Formula	Functional	Remark	Thermochemical threshold at 0 K [eV]
ion-pair production in the gas phase (e + SiFClI → SiClI⁺ + F⁻ + e)	B2GP-PLYP-D3(BJ)//ωB97X-D3(BJ)	not checked against measurements	10.31